DFT results

Task: estimate the r2SCAN with HSE06 band edges result for a vanadium monovacancy in RbCu2VS4 [Ama2, no. 40] (in the growth that favours it most).
Answer: E_f(q = +2, EF = E_VBM) 0.43 eV, E_f(q = +1, EF = E_VBM) 0.60 eV, E_f(q = 0, EF = E_VBM) 1.20 eV, E_f(q = -1, EF = E_VBM) 2.72 eV, E_f(q = -3, EF = E_VBM) 6.96 eV and E_f(q = -4, EF = E_VBM) 10.05 eV

Task: estimate the r2SCAN with HSE06 band edges result for an aluminum atom occupying a silicon lattice site in Ag2HgSiS4 [Pmn21, no. 31] (in the growth that favours it most) (remark: further charges may be stable).
Answer: E_f(q = +1, EF = E_VBM) 1.12 eV and E_f(q = -1, EF = E_VBM) 1.13 eV

Task: estimate the r2SCAN+rVV10 with HSE06 band edges result for an indium atom occupying a cadmium lattice site in Cd5SeS4 [R3m, no. 160] (site 3a at 0 0 0, in the growth that favours it most).
Answer: E_f(q = +1, EF = E_VBM) -1.37 eV and E_f(q = 0, EF = E_VBM) 0.32 eV

Task: estimate the r2SCAN with HSE06 band edges result for an arsenic atom occupying a sulfur lattice site in KPt2S3 [R-3m, no. 166] (in the growth that favours it most).
Answer: E_f(q = +1, EF = E_VBM) 0.70 eV, E_f(q = 0, EF = E_VBM) 1.29 eV and E_f(q = -1, EF = E_VBM) 2.36 eV